omega-phase Ti / GGA-PBE / softest optical mode frequency at q = 0 (negative if unstable): 135.4 cm⁻¹
InS, sheet / WC / softest optical mode frequency at q = 0 (negative if unstable): 40.62 cm⁻¹
AsCa₃Sb [Pm3̄m, No. 221], uniaxial [110] strain of +2.4%, laterally clamped / PET-OMat-S (machine-learned potential) / softest optical mode frequency at q = 0 (negative if unstable): -62.89 cm⁻¹
Au3In [Pm-3m] / MACE-MPA-0 (machine-learned potential) / softest optical mode frequency at q = 0 (negative if unstable): 47.36 cm⁻¹
Al₂BaO₆Zr [I4̄2m, No. 121] / rigid-ion Morse (force field) / softest optical mode frequency at q = 0 (negative if unstable): -210.7 cm⁻¹
Co₃Nb [Pm3̄m, No. 221], lattice fixed to that of NbIr₃ / GGA-PBEsol / softest optical mode frequency at q = 0 (negative if unstable): 94.79 cm⁻¹
Al₂HfMgO₆ [P4/mmm, No. 123], 6 GPa / GGA-PBE / softest optical mode frequency at q = 0 (negative if unstable): -214.6 cm⁻¹
trigonal Te [P3121], +2% biaxial strain in the (0001) plane / PBE+D3(BJ) / softest optical mode frequency at q = 0 (negative if unstable): 81.69 cm⁻¹